DFT results

LDA+SOC predicts that CrSe₂ (chromium selenide) [Pa3̄, no. 205] has a magnetic moment per atom of 0.71 μ_B/atom.